C30H28N4 [P-1] / r²SCAN+rVV10 / C 2p orbital occupancy per atom: 2.9 / occupied C 2p band centre relative to the VBM: -4.56 eV / H 1s orbital occupancy per atom: 0.7 / occupied H 1s band centre relative to the VBM: -5.21 eV / N 2p orbital occupancy per atom: 3.6 / occupied N 2p band centre relative to the VBM: -2.93 eV
Mg4ZnTa3N8 [R-3m, #166] / r²SCAN / Zn 3d orbital occupancy per atom: 10 / barycentre of the filled part of the Zn 3d band referenced to the Fermi energy: -7.19 eV / Ta 5d orbital occupancy per atom: 2.8 / barycentre of the filled part of the Ta 5d band referenced to the Fermi energy: -5.46 eV / N 2p orbital occupancy per atom: 4.5 / barycentre of the filled part of the N 2p band referenced to the Fermi energy: -4.59 eV
cobalt(III) fluoride [I4/mcm, #140] / r²SCAN+U / Co 3d orbital occupancy per atom: 6.6 / occupied Co 3d band centre relative to the VBM: -4.30 eV / F 2p orbital occupancy per atom: 5.7 / occupied F 2p band centre relative to the VBM: -2.17 eV
Ca6IrZn [Amm2, #38] / r²SCAN / Ir 5d orbital occupancy per atom: 8.9 / barycentre of the filled part of the Ir 5d band referenced to the Fermi energy: -2.01 eV / Zn 3d orbital occupancy per atom: 10 / barycentre of the filled part of the Zn 3d band referenced to the Fermi energy: -7.33 eV
Sr2HoRuO6 [P21/c, #14] / r²SCAN / Ho 5d orbital occupancy per atom: 1.4 / occupied Ho 5d band centre relative to the VBM: -3.09 eV / Ru 4d orbital occupancy per atom: 5.5 / occupied Ru 4d band centre relative to the VBM: -4.18 eV / O 2p orbital occupancy per atom: 5.0 / occupied O 2p band centre relative to the VBM: -2.53 eV
BaCa2LaAu [P4/mmm, #123] / r²SCAN / Au 5d orbital occupancy per atom: 9.6 / barycentre of the filled part of the Au 5d band referenced to the Fermi energy: -5.29 eV
Ba6Bi2PTe [P21/c, #14] / r²SCAN+rVV10 / Ba 5p orbital occupancy per atom: 6.0 / barycentre of the filled part of the Ba 5p band referenced to the Fermi energy: -14.53 eV / Bi 6s orbital occupancy per atom: 1.9 / barycentre of the filled part of the Bi 6s band referenced to the Fermi energy: -10.37 eV / Bi 6p orbital occupancy per atom: 4.9 / barycentre of the filled part of the Bi 6p band referenced to the Fermi energy: -1.83 eV
YBi2O4Br [P4/mmm, #123] / r²SCAN / O 2p orbital occupancy per atom: 5.0 / occupied O 2p band centre relative to the VBM: -2.42 eV / Br 4p orbital occupancy per atom: 5.6 / occupied Br 4p band centre relative to the VBM: -1.73 eV